Computed values

CuLiNbZr in Pmm2, orthorhombic, (010)-oriented surface, 6.5 Å slab / LDA / density of states within about 0.2 eV of the Fermi level: 1.037 states/eV per atom
PdTe2 in P-3m1, trigonal, (10-10)-oriented surface, 7.1 Å slab / r2SCAN / density of states within about 0.2 eV of the Fermi level: 0.214 states/eV per atom